Calculated properties

Task: estimate the r²SCAN molecular dynamics result for the recoil ejection of AlF from the surface of AlN(0001) with 0.75 ML F (three per four top-layer Al atoms) (single trajectory, recoil energy 13.59 eV, whole AlF group kicked along the outward surface normal, 3 Al–N bonds to the surface, group's Al atom 1.67 Å below the topmost atom, 1.00 nm² cell, 0 K).
Answer: AlF kinetic energy perpendicular to the surface at 99.92 fs 1.11 eV and AlF kinetic energy perpendicular to the surface at 122.37 fs 1.06 eV

Task: estimate the r²SCAN molecular dynamics result for the recoil ejection of AlF from the surface of initially bare Al(110), then modified (added F: 13.3 per nm²) (kick along the outward normal to the group AlF as a whole with ligands that it shared with its neighbours, which has 1 Al-Al, 5 Al-F and 1 F-Al bonds to the surface and whose Al lies 2.37 Å below the highest atom, 0.90 nm² cell at 0 K, one trajectory after a recoil of 12.36 eV).
Answer: AlF kinetic energy perpendicular to the surface at 7.68 fs 10.20 eV, AlF kinetic energy perpendicular to the surface at 16.6 fs 6.68 eV, AlF kinetic energy perpendicular to the surface at 27.33 fs 4.21 eV, AlF kinetic energy perpendicular to the surface at 39.33 fs 2.78 eV, AlF kinetic energy perpendicular to the surface at 55.7 fs 1.75 eV and AlF kinetic energy perpendicular to the surface at 76.85 fs 1.18 eV